Computed values

When a (10-10)-cut slab of TaMoN2 (thickness ≈ 7 Å) is calculated with DFT-PBEsol, the electron work function is 4.46 eV.

When the V2CO (11-20) surface in #166 (slab thickness = 5.8 Å) is calculated with DFT (LDA), the electron work function is 4.18 eV.

When the (11-20) surface of Nb2CN in P3m1 (6.6 Å film) is calculated with DFT-PBE, the electron work function is 3.75 eV.

When the ordered Ta0.25Nb0.75N (100) surface in #44 (slab thickness = 5.9 Å) is calculated with DFT-PBE, the electron work function is 3.49 eV.

When the PdNi (10-10) surface in #166 (slab thickness = 3.9 Å) is calculated with DFT-PBE, the electron work function is 4.84 eV.

We ran DFT-PBEsol on the (11-20) surface of NiFe in P-6m2 (8.6 Å film) and found that its electron work function is 4.39 eV.

We ran DFT-PBEsol on the (11-20) surface of HfWN2 in P-6m2 (7.4 Å film) and found that its electron work function is 3.78 eV.

When a (0001) film of Co (about 12 Å thick) is calculated with DFT-PBEsol, the electron work function is 5.16 eV.

When the Zr3MoC4 (010) surface in #12 (slab thickness = 6.5 Å) is calculated with r2SCAN+rVV10, the electron work function is 3.58 eV.

We ran revPBE on a (0001)-cut slab of GaP (approximately 13 Å thick, with Al on the outermost Ga sites) and found that its electron work function is 4.28 eV.

We ran DFT-PBEsol on the Hf4PdCd (100) surface in #12 (slab thickness = 17.8 Å) and found that its electron work function is 3.42 eV.

When the hexagonal Laves phase CaMg2 (10-10) surface (slab thickness = 10.8 Å) is calculated with DFT-PBEsol, the electron work function is 3.15 eV.